At the DFT (r2SCAN) level, Sr₂Mg₄Bi₃Sb in No. 38 shows a formation energy per atom of -0.70 eV per atom.
According to DFT (LDA), ordered ReS₁.₅Se₀.₅ in No. 6 has a formation energy per atom of -0.47 eV per atom.
At the hybrid DFT (HSE06) level, Ta₂HfC₃ in No. 71 shows a DOS near E_F (about ±0.2 eV) of 0.227 states/eV per atom.
At the MS2 level, LiTiPtTl in F-43m shows a calculated E_gap of 0.86 eV.
According to WC, delafossite copper indium oxide in No. 166 (under +3.6% shear between [0001] and [11̄00]) has a minimum optical phonon frequency ω_min at the Γ point (imaginary modes negative) of 115.7 cm-1.
According to rVV10, PtPbS2Se in C2/m has a cell volume per atom of 26.2 Å³ per atom.
At the PET-OMAD-S (machine-learned potential) level, Hf₃CN₂ in No. 71 (lattice fixed to that of Hf₃BN₂) (remark: without LO-TO splitting) shows an ω_max(Γ) of 596 cm-1.
According to MACE-MPA-0 (machine-learned potential), Pb₂Sn₄Se₅Te in No. 156 has a minimum optical phonon frequency ω_min at the Γ point (imaginary modes negative) of 25.42 cm-1.
At the DFT (PBEsol) level, Ba₂AuO₂F in No. 166 (remark: without LO-TO splitting) shows an ω_max(Γ) of 593 cm-1.
According to r2SCAN+SOC, Nb₆Pt₃CuNi₂ in No. 12 has a cell volume per atom of 15.3 Å³ per atom.
According to DFT (PBEsol), Ca₂CN₂I₂ in No. 12 has a Debye temperature from elastic constants of 178.6 K.
According to HSEsol+SOC, zirconium ditelluride in No. 166 (+1.2% strain applied along the [112̄0] axis) has a DOS near E_F (about ±0.2 eV) of 0.175 states/eV per atom and an average Fermi velocity of 4.762 10⁵ m/s.
At the DFT (r2SCAN) level, V₂W₃C₂N₃ in No. 187 shows a formation energy per atom of -0.54 eV per atom.
At the HSE06+D3(BJ) level, potassium silicide in No. 156 shows a DOS near E_F (about ±0.2 eV) of 0.256 states/eV per atom and an average Fermi velocity of 3.927 10⁵ m/s.
According to DFT (PBEsol), MgAg₂SnS₄ in No. 82 has a CBM effective mass of 0.14 m_e.
In the lab, SiSe2 (phase not stated) shows a band gap of 2.4 eV. At the hybrid DFT (HSE06) level, SiSe2 in P3221 shows a calculated E_gap of 2.58 eV.